Simulation summary

A Cu_Mn center (site 1 of 3) in rhombohedral MnGa (R3̄m, rhombohedral) (1 in 13) was studied in r²SCAN, where its N(E) within ~0.4 eV of EF equals 0.538 states/eV per atom, its spin polarization near the Fermi level equals -51.96 %, its total spin magnetic moment of the cell equals 39.04 μB and its maximum site-projected spin moment equals 3.565 μB.